Computed values

crystal  symmetry  functional  result  measured
CrAlMgO4 spinel  Imma  r2SCAN  V/N 9.9 Å³ per atom  -
tetragonal calcium hydride iodide  P4/nmm  r2SCAN+rVV10  ΔE_vac across an isolated layer 0.00 eV  -
cubic CoTlF6  Fm-3m  HSE06  E_f -2.03 eV per atom  -
monoclinic tin(II) tungstate  C2  r2SCAN  crystallographic density Dx 6.46 g/cc  -
rhombohedral nickel subselenide  -  r2SCAN+rVV10  crystallographic density Dx 7.57 g/cc; energy relative to competing phases -16 meV atom⁻¹; cohesive energy 4.32 eV per atom; DOS at EF 0.42 per eV per atom  density = 7.2 g/cm³ (rhombohedral, pycnometer)
cubic spinel zinc thioindate  -  a fit to the RPA's screening (on r2SCAN's bands)  inverse screening length 1.28 Å⁻¹  -
hexagonal PbYNa  P63/mmc  HSE06  computed band-gap energy 0.00 eV  -
hexagonal PbHgSr  P63mc  PBE  crystallographic density Dx 8.67 g/cc; energy relative to competing phases -8 meV atom⁻¹; cohesive energy 2.05 eV per atom; DOS at EF 0.21 per eV per atom  -
NiMn2Cl6  P-1  r2SCAN+U  computed minimum direct band gap 2.33 eV  -
tetragonal InLuN2  I41/amd  HSEsol  V/N 12.7 Å³ per atom  -
TlNO2  C2/c  G0W0 with spin-orbit coupling  computed band-gap energy 4.56 eV  -
triclinic CoSeO3·H2O  P-1  r2SCAN+U  V/N 13.0 Å³ per atom  -